Computed values

hexagonal wurtzite Al0.67Sc0.33N with 8.33% anion-site P doping, 0 GPa, Al32Sc16P4N44 quasirandom supercell, single configuration, one polar domain
functional: GGA-PBEsol
remark: not checked against measurements
piezoelectric constant e33: 1.98 C/m²
piezoelectric constant e31: -0.63 C/m²
piezoelectric constant e15: -0.24 C/m²
piezoelectric constant e31,f of a clamped film: -1.65 C/m²

Al0.67Sc0.33N (wurtzite), Hf content 6.25% of cation sites, compensating cation vacancies 2.08% of cation sites, 0 GPa, Al28Sc16Hf3N48 quasirandom supercell, single configuration, one polar domain
functional: DFT-LDA
remark: not checked against measurements
piezoelectric constant e33: 3.14 C/m²
piezoelectric constant e31: -0.76 C/m²
piezoelectric constant e15: -0.21 C/m²
piezoelectric constant e31,f of a clamped film: -3.40 C/m²

wurtzite Al0.83Sc0.17N with oxygen substituted on 12.5% of anion sites and a compensating cation-vacancy concentration of 4.17% of cation sites, 0 GPa, Al38Sc8N42O6 quasirandom supercell, single configuration, one polar domain
functional: GGA-PBEsol
remark: not checked against measurements
piezoelectric constant e33: 2.38 C/m²
piezoelectric constant e31: -0.85 C/m²
piezoelectric constant e15: -0.29 C/m²
piezoelectric constant e31,f of a clamped film: -2.12 C/m²

polar orthorhombic (Pca21) ZrO2 with Sr on 6.25% of the cation sites and compensating vacancies on 3.12% of the O sites, with the dopants filling adjacent cation planes in turn, normal to the polar phase's c axis, stress-free, Zr30Sr2O62 cell, single domain, axis 1 the long one and 3 along the polarization as counted from fluorite
functional: r2SCAN meta-GGA
remark: not checked against measurements; functionals disagree widely
piezoelectric constant e33: -0.96 C/m²